First-principles data

According to r²SCAN+rVV10, a self-localized electron in ordered Mg$_{0.5}$Hg$_{0.25}$Zn$_{0.25}$Se [I$\bar{4}$2m] (remark: no self-trapped carrier was found) has an E$_{trap}$ of 0.00 eV.
According to r²SCAN+U+rVV10, Rb$_2$Mo$_2$O$_5$(C$_2$O$_4$)$_2$·2H$_2$O [P2$_1$/c] has an average volume per atom of 13.2 Å³ per atom.